DFT results

InAl7N8 (Cm, no. 8), W dopant on an In site (W_In), an ordered alloy
functional: HSE06
nearest-neighbour W–N distance, charge state 0: 1.98 angstrom
tungsten displacement from the lattice site in the 0 charge state: 0.23 angstrom
nearest-neighbour W–N distance, charge state -1: 2.01 angstrom
tungsten displacement from the lattice site in the -1 charge state: 0.22 angstrom

Al7BN8 (Cm, no. 8), W dopant on an Al site (W_Al), an ordered alloy, on the 4b site with 4 N neighbours at a mean 1.90 Å
functional: r²SCAN
nearest-neighbour W–N distance, charge state -1: 2.05 angstrom
tungsten displacement from the lattice site in the -1 charge state: 0.31 angstrom

wurtzite AlN (P63mc), interstitial W
functional: DD-RSH-CAM
remark: the guest may have taken a host atom's site
nearest-neighbour W–N distance, charge state +5: 1.81 angstrom
nearest-neighbour W–N distance, charge state +4: 1.92 angstrom

ScAl7N8 (Cm, no. 8), W dopant on a Sc site (W_Sc), an ordered alloy
functional: r²SCAN
nearest-neighbour W–N distance, charge state +3: 1.86 angstrom
tungsten displacement from the lattice site in the +3 charge state: 0.01 angstrom
nearest-neighbour W–N distance, charge state +1: 1.97 angstrom
tungsten displacement from the lattice site in the +1 charge state: 0.13 angstrom

wurtzite InN (P63mc), interstitial W
functional: DD-RSH-CAM
remark: this charge state isn't settled
nearest-neighbour W–N distance, charge state +6: 1.85 angstrom
nearest-neighbour W–N distance, charge state +5: 1.86 angstrom

GaAl7N8 (Cm, no. 8), W dopant on a Ga site (W_Ga), an ordered alloy
functional: HSE06
nearest-neighbour W–N distance, charge state +3: 1.86 angstrom
tungsten displacement from the lattice site in the +3 charge state: 0.04 angstrom
nearest-neighbour W–N distance, charge state +2: 1.90 angstrom
tungsten displacement from the lattice site in the +2 charge state: 0.11 angstrom
nearest-neighbour W–N distance, charge state +1: 1.96 angstrom
tungsten displacement from the lattice site in the +1 charge state: 0.19 angstrom